VSbO4 (vanadium antimonate) (No. 52) / r2SCAN / n(V 3d) per atom summed over filled states 2.9 / centroid of the occupied V 3d PDOS (E_VBM = 0) -4.23 eV / n(Sb 5s) per atom summed over filled states 1.6 / centroid of the occupied Sb 5s PDOS (E_VBM = 0) -6.18 eV / n(Sb 5p) per atom summed over filled states 1.4 / centroid of the occupied Sb 5p PDOS (E_VBM = 0) -4.03 eV
La2Ge3Si (No. 69) / r2SCAN / n(La 5d) per atom summed over filled states 2.1 / occupied La 5d band centre relative to EF -2.45 eV / n(La 4f) per atom summed over filled states 0.2 / occupied La 4f band centre relative to EF -1.43 eV / n(Ge 4s) per atom summed over filled states 1.4 / occupied Ge 4s band centre relative to EF -8.69 eV